ωB97X-D3(BJ) predicts that the gas-phase conversion of RuCl4 to Ru(SiCl3)Cl3 via silylation by Si2Cl6 with release of SiCl4 has a r(Ru–Si) for the bond formed in the first product of 2.26 Å, a Mayer bond order (MBO) of the newly formed Ru–Si bond in the first product of 1.07, a partial atomic charge (Hirshfeld) on Ru in product 1 of 0.36 e, a length of the newly formed Si–Cl bond in the second product of 2.02 Å, a Si–Cl Mayer bond order in the second product (new bond) of 1.25 and a Hirshfeld (stockholder) charge on the second product's Si atom of 0.34 e.

ωB97X-D3(BJ) gives the gas-phase silylation Ru(CH2CHCH2)2(cod) + SiH4 → Ru(CH2CHCH2)(SiH3)(cod) + CH3CHCH2 (cod: 1,5-cyclooctadiene) a r(Ru–Si) for the bond formed in the first product of 2.30 Å, a Mayer bond order (MBO) of the newly formed Ru–Si bond in the first product of 1.05, a partial atomic charge (Hirshfeld) on Ru in product 1 of 0.31 e, a length of the newly formed H–C bond in the second product of 1.10 Å and a H–C Mayer bond order in the second product (new bond) of 0.96.